Computed values

- Ni2AgSb in P4/mmm: MS0 formation energy 0.1 eV/atom
- CoNi in R-3m: RPA@PBEsol (remark: doubtful: it includes the strain energy of another functional's geometry) formation energy 0.0 eV/atom
- Lu3ZrAs4 in Cmmm: hybrid DFT (HSE06) formation energy -1.6 eV/atom
- Ta2TiMo5 in I4/mmm: PET-MAD-S 1.6 (machine-learned potential) formation energy -0.2 eV/atom
- InRuO3 in Pnma: DFT (r2SCAN) formation energy -1.3 eV/atom
- BaSrZn6In in P-3m1, P-3m1 order with 0% unlike pairs: PET-OMat-S (machine-learned potential) formation energy -0.2 eV/atom
- Mg3La3Pt2Pd in P-62m: vdW-DF2 (remark: doubtful: it includes the strain energy of another functional's geometry) formation energy -0.9 eV/atom
- HgAl2O4 in P-42m: hybrid DFT (HSE06) (remark: doubtful: it includes the strain energy of another functional's geometry) formation energy -2.2 eV/atom
- Sc5PtAg4 in P4/mmm: DFT (r2SCAN) formation energy -0.5 eV/atom
- Ni3Au3Sn2 in Pm: DFT (r2SCAN) formation energy 0.0 eV/atom
- Fe6AlSi in R-3m: r2SCAN+rVV10 (remark: doubtful: it includes the strain energy of another functional's geometry) formation energy -0.2 eV/atom
- Ag3InAl2Se6 in I-4: SG4 (remark: doubtful: it includes the strain energy of another functional's geometry) formation energy -0.5 eV/atom